DFT results

With r²SCAN+rVV10, we obtain for the band of the symmetric P-H stretch of PH2 bonded to P (one mode per cell) at the reacting site after the step PH3(g) + H* → PH2* + H2(g) (at a surface P atom; with one H on each dimer) on H-covered In0.5Ga0.5P(001)-2×2 (1.3 nm² cell) (remark: the product may have lower forms) a harmonic vibrational wavenumber ν̃ of 2365 cm-1, a Morse estimate of the anharmonic vibrational wave number of 2273 cm-1 and a harmonic wavenumber ν̃ of the deuterated analogue (D instead of H) of 1696 cm-1. Calculations on the reaction Hf(NMe2)4 → C8H23HfN4* + H* (by C-H scission; Hf(NMe2)4 = tetrakis(dimethylamido)hafnium) at a full inhibitor layer of hexafluoroacetylacetone (enol) (bound by Hhfac → C5HO2F6* + ½ H2; 2.0 per nm²), less one molecule per cell, on clean (110) facet of W (surface cell area 1.48 nm², p = 10 Pa) with transition-state theory on optB88-vdW//r²SCAN+rVV10 (remark: not checked against measurements; with estimated vibrations) yield a log10 of the net rate per site in s⁻¹ at 150 °C, for this reaction in the absence of competing ones of 3.5, a log10 of the net rate per site in s⁻¹ at 250 °C, for this reaction in the absence of competing ones of 1.6 and a log10 of the net rate per site in s⁻¹ at 350 °C, for this reaction in the absence of competing ones of 0.3.